Formula & Space group & Method & Result \\
\hline
Cs2CdCr4O14·2H2O & P-1 & r2SCAN & Cs 5p orbital occupancy per atom 6.0; occupied Cs 5p band center relative to the valence band maximum -5.38 eV; Cd 4d orbital occupancy per atom 9.9; occupied Cd 4d band center relative to the valence band maximum -5.65 eV; Cr 3d orbital occupancy per atom 3.9; occupied Cr 3d band center relative to the valence band maximum -3.43 eV \\
BaYPdSe3 & P21/m & r²SCAN+rVV10 & Ba 5p orbital occupancy per atom 6.0; normalized first moment of the occupied Ba 5p projected density of states about EF -13.13 eV; Y 4d orbital occupancy per atom 1.8; Pd 4d orbital occupancy per atom 9.2; normalized first moment of the occupied Pd 4d projected density of states about EF -2.56 eV; Se 4p orbital occupancy per atom 4.9 \\
PtCu4Au3 & I4/mmm & r2SCAN & Pt 5d orbital occupancy per atom 9.3; normalized first moment of the occupied Pt 5d projected density of states about EF -2.99 eV; Cu 3d orbital occupancy per atom 9.8; normalized first moment of the occupied Cu 3d projected density of states about EF -2.47 eV; Au 5d orbital occupancy per atom 9.7; normalized first moment of the occupied Au 5d projected density of states about EF -4.89 eV \\
La3Rh4In4 & Immm & r2SCAN & La 5d orbital occupancy per atom 2.0; normalized first moment of the occupied La 5d projected density of states about EF -2.34 eV; La 4f orbital occupancy per atom 0.2; normalized first moment of the occupied La 4f projected density of states about EF -1.51 eV; Rh 4d orbital occupancy per atom 8.5; normalized first moment of the occupied Rh 4d projected density of states about EF -2.04 eV \\
Zr6SnN & R-3 & r2SCAN & Zr 4d orbital occupancy per atom 3.0; normalized first moment of the occupied Zr 4d projected density of states about EF -1.59 eV; Sn 5s orbital occupancy per atom 1.3; normalized first moment of the occupied Sn 5s projected density of states about EF -8.07 eV; Sn 5p orbital occupancy per atom 3.1; normalized first moment of the occupied Sn 5p projected density of states about EF -2.76 eV \\
Sr3Fe2CmO8 & Amm2 & r²SCAN+U & Fe 3d orbital occupancy per atom 5.6; occupied Fe 3d band center relative to the valence band maximum -6.08 eV; per-atom curium 6d orbital population (occupied states) 1.2; center of gravity of occupied Cm 6d states relative to the valence band edge Ev -2.81 eV; per-atom curium 5f orbital population (occupied states) 7.1; center of gravity of occupied Cm 5f states relative to the valence band edge Ev -1.62 eV \\
Y6Si2AsTe3 & C2/m & r²SCAN+rVV10 & Y 4d orbital occupancy per atom 2.0; Si 3p orbital occupancy per atom 3.3; normalized first moment of the occupied Si 3p projected density of states about EF -1.73 eV; As 4s orbital occupancy per atom 1.5; normalized first moment of the occupied As 4s projected density of states about EF -11.13 eV; As 4p orbital occupancy per atom 4.0 \\
Cs2CdMnCl6 & Fm-3m & r²SCAN+U+rVV10 & Cl 3p orbital occupancy per atom 5.7; occupied Cl 3p band center relative to the valence band maximum -2.13 eV \\
ordered Ba3Sb1.5P0.5 & P21/c & r²SCAN+rVV10 & P 3p orbital occupancy per atom 5.0; occupied P 3p band center relative to the valence band maximum -0.83 eV \\
Pb2GeS4 & P21/c & r²SCAN+rVV10 & S 3p orbital occupancy per atom 4.6; occupied S 3p band center relative to the valence band maximum -2.09 eV \\
SrLaMnTaO6 & Pc & r²SCAN+U & Ta 5d orbital occupancy per atom 2.3; occupied Ta 5d band center relative to the valence band maximum -4.80 eV; O 2p orbital occupancy per atom 5.0; occupied O 2p band center relative to the valence band maximum -3.36 eV \\
ZnGa8Al2 & C2/m & r2SCAN & Al 3p orbital occupancy per atom 1.8; normalized first moment of the occupied Al 3p projected density of states about EF -5.04 eV \\
C14H8Cd3N10S6 & P-1 & r²SCAN+rVV10 & Cd 4d orbital occupancy per atom 10; occupied Cd 4d band center relative to the valence band maximum -7.09 eV; C 2p orbital occupancy per atom 2.3; occupied C 2p band center relative to the valence band maximum -4.76 eV; N 2p orbital occupancy per atom 3.6; occupied N 2p band center relative to the valence band maximum -3.69 eV \\
CaCoP4O12 & C2/c & r²SCAN+U & Co 3d orbital occupancy per atom 7.2; occupied Co 3d band center relative to the valence band maximum -2.16 eV; P 3p orbital occupancy per atom 1.1; occupied P 3p band center relative to the valence band maximum -6.52 eV; O 2p orbital occupancy per atom 5.1; occupied O 2p band center relative to the valence band maximum -3.71 eV \\
SrTi2O5 & C2 & r2SCAN & Ti 3d orbital occupancy per atom 2.0; occupied Ti 3d band center relative to the valence band maximum -3.36 eV; O 2p orbital occupancy per atom 5.0; occupied O 2p band center relative to the valence band maximum -2.51 eV \\
Na4Cd3(CO3)4(OH)2 & P21/c & r²SCAN+rVV10 & O 2p orbital occupancy per atom 4.9; occupied O 2p band center relative to the valence band maximum -3.24 eV \\
Y3Ag3ZrTe8 & R-3m & r²SCAN+rVV10 & Ag 4d orbital occupancy per atom 9.9; occupied Ag 4d band center relative to the valence band maximum -3.86 eV; Y 4d orbital occupancy per atom 1.9; Zr 4d orbital occupancy per atom 2.6; occupied Zr 4d band center relative to the valence band maximum -2.76 eV; Te 5s orbital occupancy per atom 1.8 \\
PbTiSiO5 & C2/c & r2SCAN & Si 3p orbital occupancy per atom 0.9; occupied Si 3p band center relative to the valence band maximum -5.03 eV; O 2p orbital occupancy per atom 5.0; occupied O 2p band center relative to the valence band maximum -3.32 eV \\
LiCe2Ag3S6 & C2/m & r2SCAN & Ag 4d orbital occupancy per atom 9.8; occupied Ag 4d band center relative to the valence band maximum -3.27 eV; Ce 5d orbital occupancy per atom 2.1; Ce 4f orbital occupancy per atom 1.1; occupied Ce 4f band center relative to the valence band maximum -1.16 eV; S 3p orbital occupancy per atom 4.7 \\
Zr8CuAg3 & P4/mmm & r2SCAN & Zr 4d orbital occupancy per atom 3.1; normalized first moment of the occupied Zr 4d projected density of states about EF -1.63 eV; Cu 3d orbital occupancy per atom 9.7; normalized first moment of the occupied Cu 3d projected density of states about EF -3.46 eV; Ag 4d orbital occupancy per atom 9.7; normalized first moment of the occupied Ag 4d projected density of states about EF -5.45 eV \\
LiCaPaS4 & Imma & r²SCAN+rVV10 & Pa 6d orbital occupancy per atom 2.7; Pa 5f orbital occupancy per atom 1.6; occupied Pa 5f band center relative to the valence band maximum -1.05 eV; S 3p orbital occupancy per atom 4.7; occupied S 3p band center relative to the valence band maximum -1.50 eV \\
MnAu8In2 & C2/m & r2SCAN & Mn 3d orbital occupancy per atom 5.5; normalized first moment of the occupied Mn 3d projected density of states about EF -3.64 eV; Au 5d orbital occupancy per atom 9.7; normalized first moment of the occupied Au 5d projected density of states about EF -4.70 eV; In 5s orbital occupancy per atom 1.3; normalized first moment of the occupied In 5s projected density of states about EF -6.38 eV \\
Ca3Bi2O & Cmcm & r²SCAN+rVV10 & Bi 6s orbital occupancy per atom 1.9; normalized first moment of the occupied Bi 6s projected density of states about EF -10.55 eV; Bi 6p orbital occupancy per atom 4.3; normalized first moment of the occupied Bi 6p projected density of states about EF -2.00 eV; O 2p orbital occupancy per atom 5.4; normalized first moment of the occupied O 2p projected density of states about EF -3.81 eV \\
MgAu6Zn6 & P6/mmm & r2SCAN & Au 5d orbital occupancy per atom 9.8; normalized first moment of the occupied Au 5d projected density of states about EF -4.81 eV; Zn 3d orbital occupancy per atom 10; normalized first moment of the occupied Zn 3d projected density of states about EF -7.85 eV \\